compound	method	remark	result
reaction TiNI* + H* → TiN* + HI* on N/Ti-terminated TiN(100)	harmonic transition-state theory on RPBE//rev-vdW-DF2	no saddle, and the path may rise further	base-10 logarithm of the per-site forward rate constant in s⁻¹ at 200 °C and unit coverages -10.8; base-10 logarithm of the per-site forward rate constant in s⁻¹ at 300 °C and unit coverages -6.4; base-10 logarithm of the per-site forward rate constant in s⁻¹ at 400 °C and unit coverages -3.6; 300 °C reverse rate constant per site at unit coverages, log10(k/s⁻¹) 13.1
CH2CCH adsorbed on Ru(0001)	rev-vdW-DF2	this method missed its lab check	formation energy relative to CH₄(g) and H₂(g) 2.25 eV